DFT results

At the HSE03 level, Ca2TiSnO6 (space group P4/mmm) (on the lattice of Pb2TiSnO6) shows a calculated minimum vertical band gap of 3.701 eV.
According to DFT-PBEsol, NaAgBr2 (space group P3m1) has a calculated minimum vertical band gap of 1.554 eV.
According to HSE06@PBE, InZnSiN3 (space group Cc) (-1.2% biaxial strain in the (001) plane) has a calculated minimum vertical band gap of 3.254 eV.
At the B3LYP level, AsCa₃Sb (space group Pmm2) shows a calculated minimum vertical band gap of 1.792 eV.